Simulation summary

Formula & Space group & Case & Theory & Remark & Surface energy σ [J/m²] \\
\hline
CaPd2InGa (100) & #129 & film thickness 4.3 Å & MS-B86bl & doubtful: it includes the strain energy of another functional's geometry & 0.90 \\
WMoC (10-10) & #164 & film thickness 10.5 Å & r2SCAN+SOC & - & 3.15 \\
TaNbW2 (110) & #225 & film thickness 9.1 Å & PBEsol & - & 3.05 \\
Ca3Ag2 (100) & #127 & film thickness 8.0 Å & r2SCAN & - & 0.70 \\
IrAl3 & Cmcm & (001) surface, 12.7 Å film & LDA & doubtful: it includes the strain energy of another functional's geometry & 2.20 \\
alpha-Ga2O3 (0001) & #167 & film thickness 9.0 Å & PBEsol & - & 1.11 \\
In2GaAlSe6 (001) & #15 & film thickness 7.9 Å & MACE-MPA-0 (machine-learned potential) & - & 0.33 \\
CdHgZn3Te5 & Cm & (010) surface, 4.4 Å film & HSE06 & - & 0.18 \\
corundum-type V2O3 & R-3c & (10-11) surface, 6.0 Å film & PBEsol & - & 2.05 \\
BeZnS2 (010) & #8 & film thickness 3.6 Å & BEEF-vdW & doubtful: it includes the strain energy of another functional's geometry & 0.40 \\
FePt3Ga & C2/c & (100) surface, 8.7 Å film & PBEsol & - & 1.70 \\
Zr2N2O (100) & #12 & film thickness 9.5 Å & r2SCAN+D3(BJ)-ATM & - & 1.29 \\
monoclinic HfO2 (110) & #14 & film thickness 3.6 Å & LDA & doubtful: it includes the strain energy of another functional's geometry & 1.41 \\
LaYRuPd & F-43m & (110) surface, 9.9 Å film & vdW-DF3-opt1 & doubtful: it includes the strain energy of another functional's geometry & 1.19 \\
Ba4AsP (101) & #123 & film thickness 17.6 Å & MS-PBEl & doubtful: it includes the strain energy of another functional's geometry & 0.30 \\
V3Zn3Al (0001) & #176 & film thickness 10.9 Å & r2SCAN & - & 1.79 \\
MgPd2Zn (110) & #123 & film thickness 8.3 Å & r2SCAN & - & 1.34 \\
KBrF6 & R-3m & (11-20) surface, 7.7 Å film & r2SCAN+rVV10 & - & 0.17 \\
MoPd7 (100) & #139 & film thickness 7.8 Å & PBEsol & - & 2.07 \\
Mg4In5Ga (101) & #123 & film thickness 12.8 Å & HSE06 & doubtful: it includes the strain energy of another functional's geometry & 0.65 \\
L12 YbIn3 (111) & - & film thickness 7.9 Å & r2SCAN & - & 0.76 \\
Co2CuAl2 (110) & #139 & film thickness 8.0 Å & r2SCAN & doubtful: it includes the strain energy of another functional's geometry & 1.70 \\
V5Ru2 (001) & #12 & film thickness 13.1 Å & PBEsol & - & 3.25 \\
MgZn3Te4 (11-20) & #156 & film thickness 8.7 Å & r2SCAN+rVV10 & doubtful: it includes the strain energy of another functional's geometry & 0.38 \\